DFT results

Co₂SnO₄ [Imma], using the Co₂RuO₄ cell parameters by PBE (remark: doubtful) -> electronic density of states near the Fermi level (within about 0.4 eV) 0.513 states/eV per atom, spin polarization ratio near the Fermi energy -44.92 %